Calculated properties

- NbPt (Pnma, no. 62): r²SCAN magnetic moment 0.0 μB per atom
- Ba₂HfO₆Th (Fm-3m, no. 225): r²SCAN volume 17 Å³ per atom